| compound | symmetry | system | functional | remark | result | expt. |
|---|---|---|---|---|---|---|
| CsRb2BiO4 | I-42m, no. 121 | - | HSE | - | calculated smallest direct gap 3.558 eV | - |
| CsSrH3 | Pm-3m, no. 221 | - | SevenNet-0 (machine-learned potential) | - | bulk modulus 21 GPa | - |
| Sr2PdAg | P4/mmm, no. 123 | - | r²SCAN | - | calculated band gap 0.0 eV | - |
| cubic perovskite BaTiO3 | - | - | r2SCAN+SOC | - | calculated smallest direct gap 2.244 eV | band gap = 3.41 eV (thermal gap from high-temperature equilibrium conductivity (above 600 C), conductivity minimum vs PO2) |
| Ag5F4I | I4/m, no. 87 | (001) plane strained biaxially by +0.75% | HSE | - | volume 18 Å³/atom | - |
| C7H6ClN3O4S2 | P1 | +1% biaxial strain in the (001) plane | HSE06+D3 | - | calculated band gap 4.6 eV | - |
| C18H12Br4 | P-1 | +2.4% biaxial strain in the (001) plane | HSE06+D3 | - | longest distance from H to its first shell of neighbours 1.088 Å | - |
| ordered Mg0.25Cd0.75Te | P-4m2, no. 115 | same cell size and shape as MgZn3Te4 | GGA-PBEsol | - | calculated band gap 1.5 eV | - |
| ordered NaSi0.75Ge0.25 | Pmm2, no. 25 | (010) plane strained biaxially by +0.5% | r²SCAN | - | density of states within about 0.2 eV of the Fermi level 0.259 states/eV per atom; energy relative to the unstrained cell 0.211 meV/atom; mean in-plane stress, positive in tension 0.446 GPa | - |
| Ba2SbTaO6 | C2/m, no. 12 | - | MS2 | doubtful | electron effective mass 0.48 m_e | - |
| V4N | Pm-3m, no. 221 | (110) plane strained biaxially by +1% | GGA-PBEsol | - | volume 12 Å³/atom | - |
| CoZrNi2Si4 | Pmm2, no. 25 | - | GGA-PBEsol | - | density of states within about 0.2 eV of the Fermi level 0.508 states/eV per atom | - |
| TiIrCu4 | F-43m, no. 216 | (001) plane strained biaxially by +1.2% | HISS | - | density of states within about 0.2 eV of the Fermi level 0.636 states/eV per atom; energy relative to the unstrained cell 3.425 meV/atom; mean in-plane stress, positive in tension 3.558 GPa | - |
| Ga3BP4 | I-42m | Fmm2 order | GFN1-xTB (tight binding) | - | energy relative to the P-4m2 order -34.83 meV/atom | - |
| SrCa4Ag5 | P4/mmm | -1% biaxial strain in the (001) plane | HSE | - | calculated band gap 0.0 eV | - |
| Au7Cu2In2 | Immm | +1.5% biaxial strain in the (001) plane | vdW-DF2 | - | density of states within about 0.4 eV of the Fermi level 0.307 states/eV per atom | - |
| Pb3SnZnTe5 | R3m, no. 160 | - | optB88-vdW | doubtful: it includes the strain energy of another functional's geometry | formation energy -0.3 eV/atom | - |
| Ni5CuSi4 | P4/mmm, no. 123 | - | MACE-MPA-0 (machine-learned potential) | - | volume 11 Å³/atom | - |
| LaIrGa2 | Cmcm | - | PET-OMat-S (machine-learned potential) | without LO-TO splitting | highest zone-center phonon 211 cm-1 | - |
| Sc4As3S | Cmmm, no. 65 | same cell size and shape as Sc4P3S | r2SCAN+D3(BJ) | - | density of states within about 0.2 eV of the Fermi level 0.204 states/eV per atom | - |
| Rb2MoOCl5 | I4mm | -1% biaxial strain in the (110) plane | mBJ | - | magnetic moment 0.1 μB/atom | - |
| UAuAs2 | P4/nmm | - | GGA-PBEsol | - | density of states within about 0.2 eV of the Fermi level 1.645 states/eV per atom; spin polarisation near the Fermi level 74.85 %; largest spin moment on one atom 1.763 μB | - |
| Hg2Pb4SeTe5 | P3m1, no. 156 | - | HSEsol | - | calculated smallest direct gap 0.846 eV | - |
| Mn2Al2Si | P-3m1 | - | r²SCAN | - | magnetic moment 1.0 μB/atom | - |
| AuGaSe2 | C2/m | on the lattice of AuAlSe2 | PET-OMAD-S (machine-learned potential) | - | shear modulus (Hill average) 15.41 GPa; Young's modulus (Hill average) 43.07 GPa; Poisson's ratio (Hill average) 0.397; longitudinal speed of sound in a polycrystal 3.394 km/s; transverse speed of sound in a polycrystal 1.401 km/s; elastic Debye temperature 167.3 K | - |
| L10 NiFe | P4/mmm, no. 123 | - | CHGNet 0.3.0 (machine-learned potential) | - | lowest optical phonon at the zone centre (negative if imaginary) 129.2 cm⁻¹ | - |
| AgHF2 | P63/mmc, no. 194 | +2.4% biaxial strain in (0001), no Poisson relaxation | MS1 | - | calculated smallest direct gap 1.976 eV | - |
| MnCo3Ga2 | P-3m1 | - | LDA | - | density of states within about 0.4 eV of the Fermi level 0.718 states/eV per atom; spin polarisation near the Fermi level 36.07 %; largest spin moment on one atom 2.715 μB | - |
| Hf2TaWC4 | C2/m | - | SevenNet-0 (machine-learned potential) | without LO-TO splitting | highest zone-center phonon 647 cm-1 | - |
| Sr6SnSiNF | F-43m, no. 216 | - | r2SCAN+SOC | - | calculated smallest direct gap 0.160 eV | - |
| ε-Ni3N | - | +3% biaxial strain in (10-10), no Poisson relaxation | SevenNet-l3i5 (machine-learned potential) | - | energy relative to the unstrained cell 17.54 meV/atom; mean in-plane stress, positive in tension 8.896 GPa | - |
| MnFe3Ni12 | P4/mmm | - | TM | - | density of states within about 0.4 eV of the Fermi level 0.714 states/eV per atom; spin polarisation near the Fermi level -48.74 %; largest spin moment on one atom 3.347 μB | - |